Computed values

[Ce(SO4)2(OH)(H2O)5]²⁻(aq), dodecahedral, doublet, ligand bound by 2 sulfuryl O; ligand, in any protonation state: sulfate by B3LYP-D4/C-PCM with no outer waters -> shortest bond length from Ce to the ligand's sulfuryl O 2.516 Å, longest bond length from Ce to the ligand's sulfuryl O 2.535 Å, bond distance between cerium and the hydroxyl oxygen 2.275 Å, d_min(Ce–OH2) 2.592 Å, largest Ce–Ow bond distance 2.702 Å